{"formula": "InGaAl2N4", "sg": "P3m1, no. 156", "case": "+0.5% strain applied along the [1-100] axis", "xc": "DFT (PBEsol)", "length of lattice vector a [Å]": 3.234, "length of lattice vector c [Å]": 10.56, "calculated density [g/cm3]": 5.131, "mean nearest-neighbour (NN) spacing [Å]": 1.929, "shortest N–X distance (X in the first shell) [Å]": 1.870, "largest N–ligand distance in the first coordination shell [Å]": 2.182}
{"formula": "Na2Mg2NiGa", "sg": "Fmmm, no. 69", "xc": "DFT (PBE)", "length of lattice vector a [Å]": 4.966, "b-axis length [Å]": 9.677, "length of lattice vector c [Å]": 21.21}
{"formula": "Ge3SiC2", "sg": "P3m1, no. 156", "case": "pressurized to 2 GPa", "xc": "r²SCAN+rVV10", "length of lattice vector a [Å]": 3.027, "length of lattice vector c [Å]": 11.27, "calculated density [g/cm3]": 5.013, "mean nearest-neighbour (NN) spacing [Å]": 1.968, "shortest Ge–X distance (X in the first shell) [Å]": 1.966, "largest Ge–ligand distance in the first coordination shell [Å]": 2.504}
{"formula": "Th2Cu", "sg": "I4/mcm, no. 140", "xc": "r2SCAN meta-GGA", "length of lattice vector a [Å]": 7.316, "length of lattice vector c [Å]": 5.709, "calculated density [g/cm3]": 11.47, "mean nearest-neighbour (NN) spacing [Å]": 3.015, "observed": "a = 7.28 Å (CuAl2 type (C16), X-ray powder diffraction)"}